Cu2Ta4O11 (C2/c), temperature: 300 / r²SCAN+U / lattice thermal conductivity along c at 300 K by the Boltzmann equation in r2SCAN+U 2.63 W/(m K)